Calculated properties

r²SCAN run on TiO2 (P21/m), interstitial He finished: interstitial helium binding energy = -0.64 eV, change in cell volume induced by one extra helium atom = 15.0 Å³, change in total magnetization of the cell upon insertion of one He atom = 0.00 μB
r²SCAN run on ZnBeAlPN4 (I-4, no. 82) finished: net spin moment = 0.00 Bohr magnetons per atom
HSE06 run on LiCdAlTe3 (C2221, no. 20) finished: calculated direct band gap = 2.68 eV, calculated band gap with SOC = 2.39 eV
r²SCAN run on bismuth selenochloride (BiSeCl) (Pnma, no. 62) finished: K0 = 16 GPa